We ran GGA-PBE on cubic Li₃Bi and found that its softest optical mode frequency at q = 0 (negative if unstable) is 156.8 cm⁻¹.